According to DFT-r2SCAN, HfTi2C2Bi2 (R-3m) has a volume of 18.2 Å³ per atom.
According to DFT-HSE06, PuO6S (P21/c, No. 14) has a calculated band gap of 2.99 eV.
According to DFT-r2SCAN, NiWN2 (P63/mmc) has a density of 11.79 g/cm³, an energy above competing phases of 30 meV/atom, a cohesive energy of 5.87 eV/atom and a states at Fermi level of 0.11 per eV per atom.
According to DFT-r2SCAN, PtBa3Te2 (Fddd, No. 70) has a shear modulus of 18 GPa and a Young's modulus of 46 GPa.
According to DFT-r2SCAN, V5O9 (P-1) has a bulk modulus of 123 GPa.
At the DFT-r2SCAN level, the (211) surface of Tl2ZnO2 (Ibam) (remark: perhaps lowered by a distortion) shows a surface energy of 0.18 J/m².
According to r2SCAN+U, Mn3NiCuLiO8 (P213, No. 198) has a volume of 9.9 Å³ per atom.
According to r2SCAN, from the Fermi surface, ThRh (Cmcm) has a mean plasma frequency of 5.42 eV.